## TmAgTe2 (P-421m)
HSE results
n_i(900 K): 9.8e+15 per cm³

## monoclinic VZrO₄F (C2/m), temperature: 300 K
r²SCAN results
ω at 50% κ_ph accumulation: 82 1/cm
ω at 90% κ_ph accumulation: 354 1/cm